Calculated properties

PdMg2O4 in P4_122 was studied in GW (G0W0 from r2SCAN), where its calculated energy band gap equals 3.49 eV.
NbBi12O20 in I23 was studied in r2SCAN+rVV10, where its calculated energy band gap equals 0.00 eV.